First-principles data

[transition-state theory on rev-vdW-DF2//r2SCAN+rVV10] model native oxide of Mo: a-MoO3, 4.1 OH nm⁻², reaction O-H* + Ru(EtCp)(NC4H4) → O-Ru(NC4H4)* + EtCpH (Ru(EtCp)(NC4H4) = (ethylcyclopentadienyl)(pyrrolyl)ruthenium), cell footprint 1.46 nm², gas pressure set to 10 Pa (remark: this method missed its lab check on sticking probabilities; one patch of a glass that a learned potential made; with estimated vibrations): log10 of the net rate per site in s⁻¹, ignoring competing reactions (150 °C) = -7.8, log10 of the net rate per site in s⁻¹, ignoring competing reactions (250 °C) = -5.5, log10 of the net rate per site in s⁻¹, ignoring competing reactions (350 °C) = -4.5, log10 of the net rate per site in s⁻¹, ignoring competing reactions (450 °C) = -4.0
[transition-state theory on optB88-vdW//r2SCAN+rVV10] clean (0001) surface of ruthenium, reaction Hf(NO3)4 → HfN4O12* (with its ring open) at a full inhibitor layer of acetylacetone (enol) (bound by Hacac → C5H7O2* + ½ H2; 2.5 per nm²), less one molecule per cell,, cell footprint 1.57 nm², gas pressure set to 10 Pa (remark: not checked against measurements; other bonds change too; with estimated vibrations): log10 of the net rate per site in s⁻¹, ignoring competing reactions (150 °C) = 4.1, log10 of the net rate per site in s⁻¹, ignoring competing reactions (250 °C) = 4.0, log10 of the net rate per site in s⁻¹, ignoring competing reactions (350 °C) = 4.0
[transition-state theory on optB88-vdW//r2SCAN+rVV10] amorphous Si3N4 with 4.3 NH2 and 4.3 NH per nm², reaction N-H* + Ru(EtCp)2 → N-Ru(EtCp)* + EtCpH (Ru(EtCp)2 = bis(ethylcyclopentadienyl)ruthenium) at a full inhibitor layer of 2,2,6,6-tetramethyl-3,5-heptanedione (enol) (bound by Hthd + NH2* → C11H19O2* + NH3; 1.7 per nm²), less one molecule per cell,, 1.16 nm² cell, gas at 10 Pa (remark: not checked against measurements; crowded by its periodic images; its edge-sharing tetrahedra may be unusually reactive; one patch of a glass that a learned potential made; the product can fall back, so it assumes a further step that takes 1 s; the reference layer relaxed to a lower form; the slab has a lower form; with estimated vibrations): log10 of the net rate per site in s⁻¹, ignoring competing reactions (150 °C) = -20.4, log10 of the net rate per site in s⁻¹, ignoring competing reactions (250 °C) = -16.9, log10 of the net rate per site in s⁻¹, ignoring competing reactions (350 °C) = -13.6
[transition-state theory on rev-vdW-DF2//r2SCAN+rVV10] amorphous HfO2 surface with an OH density of 6.7 nm⁻², reaction O-H* + MoO2Cl2 → O-MoO2Cl* + HCl at a full inhibitor layer of acetylacetone (enol) (bound by Hacac + OH* → C5H7O2* + H2O; 3.3 per nm²), less one molecule per cell,, cell footprint 1.19 nm², gas pressure set to 10 Pa (remark: not checked against measurements; from a constrained structure, not a true saddle; one patch of a glass that a learned potential made; the products lie above the transition state; with estimated vibrations): log10 of the net rate per site in s⁻¹, ignoring competing reactions (250 °C) = 3.3, log10 of the net rate per site in s⁻¹, ignoring competing reactions (400 °C) = 2.9, log10 of the net rate per site in s⁻¹, ignoring competing reactions (550 °C) = 2.5
[transition-state theory on optB88-vdW//r2SCAN+rVV10] m-ZrO2(-111) hydroxylated with 4.5 bridging OH nm⁻², reaction O-H* + MoOF4 → O-MoF4(OH)*, cell footprint 1.33 nm², gas pressure set to 10 Pa (remark: r2SCAN+rVV10 missed its lab check on sticking probabilities; includes a rearrangement of the surface; other bonds change too; the product can fall back, so it assumes a further step that takes 1 s; with estimated vibrations): log10 of the net rate per site in s⁻¹, ignoring competing reactions (150 °C) = -4.7, log10 of the net rate per site in s⁻¹, ignoring competing reactions (250 °C) = -2.6, log10 of the net rate per site in s⁻¹, ignoring competing reactions (350 °C) = -2.2, log10 of the net rate per site in s⁻¹, ignoring competing reactions (450 °C) = -1.9
[transition-state theory on rev-vdW-DF2//r2SCAN+rVV10] amorphous Si2N2O with 1.7 NH2, 3.4 OH and 3.4 NH per nm², reaction O-H* + Ru(EtCp)2 → O-Ru(EtCp)* + EtCpH (Ru(EtCp)2 = bis(ethylcyclopentadienyl)ruthenium), 1.18 nm² cell, gas at 10 Pa (remark: this method missed its lab check on sticking probabilities; its edge-sharing tetrahedra may be unusually reactive; one patch of a glass that a learned potential made; the slab has a lower form): log10 of the net rate per site in s⁻¹, ignoring competing reactions (150 °C) = -19.7, log10 of the net rate per site in s⁻¹, ignoring competing reactions (250 °C) = -15.1, log10 of the net rate per site in s⁻¹, ignoring competing reactions (350 °C) = -12.0, log10 of the net rate per site in s⁻¹, ignoring competing reactions (450 °C) = -10.0
[transition-state theory on r2SCAN+rVV10] clean TiN(100), reaction MoOCl4 → MoOCl3* + Cl* at a full inhibitor layer of bis(dimethylamino)dimethylsilane (bound by SiMe2(NMe2)2 → SiC4H12N* + C2H6N*; 1.1 per nm²), cell footprint 1.78 nm², gas pressure set to 10 Pa (remark: not checked against measurements; the product can fall back, so it assumes a further step that takes 1 s; with estimated vibrations): log10 of the net rate per site in s⁻¹, ignoring competing reactions (250 °C) = -8.8, log10 of the net rate per site in s⁻¹, ignoring competing reactions (400 °C) = -6.7, log10 of the net rate per site in s⁻¹, ignoring competing reactions (550 °C) = -5.4
[transition-state theory on rev-vdW-DF2//r2SCAN+rVV10] amorphous SiO2 with 4.1 OH per nm², reaction [C2H3O2]* + AlMe2(OiPr) → Me* + [C2H3O2]AlMe(OiPr) (AlMe2(OiPr) = isopropoxodimethylaluminium) at a full inhibitor layer of acetic acid (bound by AcOH + OH* → C2H3O2* + H2O; 3.4 per nm²), less one molecule per cell,, 1.45 nm² cell, gas at 10 Pa (remark: not checked against measurements; a higher saddle may lie on the way; an unconfirmed saddle; one patch of a glass that a learned potential made; the slab has a lower form; with estimated vibrations): log10 of the net rate per site in s⁻¹, ignoring competing reactions (150 °C) = -7.4, log10 of the net rate per site in s⁻¹, ignoring competing reactions (250 °C) = -6.5, log10 of the net rate per site in s⁻¹, ignoring competing reactions (350 °C) = -6.0